Compound & Space group & Method & Result \\
\hline
AlB3P4 & C2/m & rVV10 & mass density 2.242 g/cm³; nearest-neighbor distance averaged over all atoms 1.937 Å; a-axis lattice constant 11.44 Å; lattice parameter b 6.624 Å; length of lattice vector c 7.428 Å; conventional unit-cell parameter β 105.2 ° \\
W2Nb3 & Fmmm & GGA-PBEsol & a-axis lattice constant 3.204 Å; lattice parameter b 4.530 Å; length of lattice vector c 22.94 Å; mass density 12.90 g/cm³; nearest-neighbor distance averaged over all atoms 2.741 Å; shortest W–neighbor distance in the first coordination shell 2.692 Å \\